First-principles data

- cubic MgO (100) slab model (rock salt, Fm-3m, 8 cation layers, no substrate), clean surface: r2SCAN+rVV10 (remark: not checked against measurements; the k-mesh can miss a band edge) average ionization potential of the two surfaces 5.47 eV, EA (average of both surfaces) 1.21 eV, calculated bandgap (counting any surface states) 4.27 eV
- a free-standing (101) film of 8 cation layers cut from polar orthorhombic (Pca21) HfO2, polar axis c, with 3 × (O added as a peroxide) on each face per 36 Å² cell: one-shot HSE06 on r2SCAN+rVV10 orbitals and geometries (remark: this method missed its lab check; it may have no barrier to the lower form; only metastable; the k-mesh can miss a band edge) E_vac − E_VBM(bulk) at the positive polar surface 7.30 eV, bulk-referenced ionization potential of the negatively polarized surface 10.18 eV
- substrate-free Hf0.5Zr0.5O2 film with a thickness of 6 cation layers, cut parallel to the (100) plane of the polar Pca21 crystal, P ∥ c, alternating Hf/Zr planes, 2×1 cell, clean: one-shot HSE06 on r2SCAN+rVV10 orbitals and geometries (remark: this method missed its lab check; the k-mesh can miss a band edge) E_vac − E_VBM(bulk) at the positive polar surface 8.53 eV, bulk-referenced ionization potential of the negatively polarized surface 9.26 eV
- isolated slab with 8 metal-atom layers built from bulk antipolar Pbca ZrO2 in the (011) orientation, orientation given in the axes of a 10.1 × 5.3 × 5.1 Å cell, both faces clean: one-shot HSE06 on r2SCAN+rVV10 orbitals and geometries (remark: not checked against measurements; the k-mesh can miss a band edge) average ionization potential of the two surfaces 7.38 eV, EA (average of both surfaces) 2.04 eV, calculated bandgap (counting any surface states) 5.35 eV
- freestanding (100) film of orthorhombic TiO2 (brookite, space group Pbca) with a thickness of 6 cation layers, indexed with a = 9.2 Å, b = 5.4 Å, c = 5.1 Å, 1 × (O → NH) per 28 Å² on each surface: HSE06 on r2SCAN+rVV10 geometries (remark: this method missed its lab check; sensitive to the arrangement of H; the k-mesh can miss a band edge) bulk-referenced ionization potential (average of the two surfaces) 7.71 eV
- unsupported (101) nanosheet comprising 6 cationic layers of t-HfO2 (P42/nmc), indexed on a 3.6 × 3.6 × 5.2 Å cell, bare, doped with 1 Ce for Hf per 45 Å² cell, dopants in the middle layers: r2SCAN+rVV10 (remark: not checked against measurements; the k-mesh can miss a band edge) average ionization potential of the two surfaces 7.14 eV, EA (average of both surfaces) 5.18 eV, calculated bandgap (counting any surface states) 1.97 eV
- M-phase (P21/c) HfO2 (-111) film with 6 layers of metal ions and vacuum on both sides, bare, doped with 1 Nb for Hf and 1 N for O per 44 Å² cell, dopants in the outermost cation layer: one-shot HSE06 on r2SCAN+rVV10 orbitals and geometries (remark: not checked against measurements; the k-mesh can miss a band edge) IP (surface near the dopants) 7.38 eV, ionization energy at the surface far from the dopants 7.60 eV, electron affinity Eea of the film face nearer the dopant atoms 2.69 eV, EA (far face) 2.91 eV, calculated bandgap (counting any surface states) 4.69 eV
- a free-standing (-111) film of 6 cation layers cut from monoclinic (P21/c) HfO2, bare, doped with 2 Nd for Hf and 1 O vacancy per 44 Å² cell, dopants in the second cation layer: r2SCAN+rVV10 (remark: not checked against measurements; the k-mesh can miss a band edge; 4f levels left out) IP (surface near the dopants) 6.34 eV, ionization energy at the surface far from the dopants 6.26 eV, electron affinity Eea of the film face nearer the dopant atoms 2.68 eV, EA (far face) 2.59 eV, calculated bandgap (counting any surface states) 3.66 eV
- wurtzite ZnO (11-20) slab model (space group P63mc, 14 cation layers, no substrate), clean surface: one-shot HSE06 on r2SCAN+rVV10 orbitals and geometries (remark: not checked against measurements; the k-mesh can miss a band edge) average ionization potential of the two surfaces 7.29 eV, EA (average of both surfaces) 4.61 eV, calculated bandgap (counting any surface states) 2.69 eV
- free-standing (10-11) film of 2 cation layers cut from hexagonal (P-3m1) La2O3, orientation given in the axes of a 3.9 × 3.9 × 6.1 Å cell, both faces clean: r2SCAN+rVV10 (remark: not checked against measurements; the film left that phase as it relaxed, and what it became depends on the search; the k-mesh can miss a band edge) average ionization potential of the two surfaces 4.99 eV, EA (average of both surfaces) 1.35 eV, calculated bandgap (counting any surface states) 3.64 eV
- unsupported slab model of β-Ga2O3(100) built from 6 cation layers of the C2/m crystal, planes indexed in a 12.2 × 3.0 × 5.8 Å lattice, (2×1) surface mesh, loading of 1 NH3/35 Å² on each face: r2SCAN+rVV10 (remark: the same calculation in HSE06 missed its lab check; sensitive to the arrangement of H; the k-mesh can miss a band edge) bulk-referenced ionization potential (average of the two surfaces) 4.69 eV
- a free-standing (0001) film of 8 cation layers cut from α (corundum, R-3c) Al2O3, indexed on a 4.8 × 4.8 × 13.0 Å cell, with 2 H2O taken up on each face per 20 Å² cell: r2SCAN+rVV10 (remark: the same calculation in HSE06 missed its lab check; some molecules are loosely bound and turn easily; sensitive to the arrangement of H; the k-mesh can miss a band edge) bulk-referenced ionization potential (average of the two surfaces) 7.37 eV